GeSiO$_4$ (I4$_1$md, #109) (-3% equibiaxial strain in (001)) was studied in GW (G0W0@PBE), where its calculated direct band gap equals 6.181 eV.